Formula & System & Method & Remark & Result \\
\hline
clean (111) facet of Cu & reaction [C5H7O2]* + HfCp(OMe)3 → OMe* + [C5H7O2]Hf(C5H5)(OMe)2* (HfCp(OMe)3 = (cyclopentadienyl)trimethoxohafnium) at a full inhibitor layer of acetylacetone (enol) (bound by Hacac → C5H7O2* + ½ H2; 2.7 per nm²), in-plane cell area 1.48 nm², pressure of the gas 10 Pa & transition-state theory on rev-vdW-DF2//r²SCAN+rVV10 & not checked against measurements; a higher saddle may lie on the way; a product has no bond to the surface, and might desorb; an unconfirmed saddle; with estimated vibrations & log10 of the reverse rate constant in s⁻¹ (250 °C) 0.0 \\
clean (0001) facet of Ru & reaction Hf(MeCp)2Me2 → HfC7H10* + C6H7* + CH3* (in which further bonds part too; Hf(MeCp)2Me2 = dimethylbis(methylcyclopentadienyl)hafnium), in-plane cell area 1.57 nm², pressure of the gas 10 Pa & transition-state theory on rev-vdW-DF2//r²SCAN+rVV10 & this method missed its lab check on sticking probabilities; a higher saddle may lie on the way; a lower path may exist; other bonds change too; the saddle may be that of another motion & log10 of the reverse rate constant in s⁻¹ (250 °C) -1.2; log10 of the reaction probability per collision (250 °C) 0.0 \\
clean (110) facet of W & reaction C5H7N2* + H2 → IMe + H* at a full inhibitor layer of 1,3-dimethylimidazol-2-ylidene (bound by IMe → C5H7N2* + ½ H2; 3.4 per nm²), in-plane cell area 1.48 nm², pressure of the gas 10 Pa & transition-state theory on optB88-vdW//r²SCAN+rVV10 & r2SCAN+rVV10 missed its lab check on layers' densities and losses; the saddle may be that of another motion & Arrhenius activation energy of the reaction from the adsorbed state (250 °C) 0.45 eV; log10 of the rate constant of the reaction from the adsorbed state in s⁻¹ (250 °C) 5.8; log10 of the reverse rate constant in s⁻¹ (250 °C) 7.4; log10 of the reaction probability per collision (250 °C) -12.2 \\
clean (111) facet of Ir & tricarbonyl(trimethylenemethane)ruthenium adsorbed on a full inhibitor layer of aniline (bound by aniline → aniline*; 1.3 per nm²), less one molecule per cell,, 1.59 nm² supercell & rev-vdW-DF2//r²SCAN+rVV10 & not checked against measurements & molecular adsorption energy (negative if bound) -2.78 eV \\
bare TiN(100) & reaction Mo(CO)6 → Mo(CO)5* + CO* at a full inhibitor layer of octylphosphonic acid (bound by OctPO3H2 → PC8H18O3* + ½ H2; 5.0 per nm²), 1.78 nm² cell & rev-vdW-DF2//r²SCAN+rVV10 & not checked against measurements; a surface atom is drawn up, over an unknown barrier; from a constrained structure, not a true saddle & transition-state energy (relative to the separated reactants) 5.85 eV; shift of the transition-state energy by the inhibitor (inhibited less uninhibited surface, each at its best site) 6.42 eV \\
non-crystalline HfO2 with 6.7 surface OH groups per square nanometer & reaction [C4H10O3P]H* + HfI4 → [C4H10O3P]HfI3* + HI at a full inhibitor layer of butylphosphonic acid (bound by BuPO3H2 + OH* → PC4H10O3* + H2O; 3.3 per nm²), in-plane cell area 1.19 nm², pressure of the gas 10 Pa & transition-state theory on r²SCAN+rVV10 & not checked against measurements; from a constrained structure, not a true saddle; one patch of a glass that a learned potential made; the top may be a constrained point on the way into the layer; with estimated vibrations & log10 of the reverse rate constant in s⁻¹ (250 °C) 6.4 \\
amorphous Si3N4 with 4.3 NH2 and 4.3 NH per nm², carrying the product of N-H* + Ru(acac)2(CO)2 → N-Ru(acac)(CO)2* + Hacac & reaction Ru(acac)(CO)2* + H2 → RuH(CO)2* + Hacac, 2.33 nm² supercell & r²SCAN+rVV10 & one patch of a glass that a learned potential made; the precursor's own reaction is doubtful; the slab has a lower form & Bader charge of the reacting Ru atom at the transition state 1.17 e \\
wurtzite-type CoO(0001) surface with a bridging OH coverage of 5.7 nm⁻² (model of the native oxide of Co) & reaction O-H* + MoO2Cl2 → O-MoO2Cl* + HCl at a full inhibitor layer of aniline (bound by aniline + OH* → C6H6N* + H2O; 3.6 per nm²), less one molecule per cell,, in-plane cell area 1.40 nm², pressure of the gas 10 Pa & transition-state theory on optB88-vdW//r²SCAN+rVV10 & not checked against measurements; the reference layer relaxed to a lower form; this method nearly closes the oxide's gap; with estimated vibrations & log10 of the rate constant of the reaction from the adsorbed state in s⁻¹ (400 °C) 3.5 \\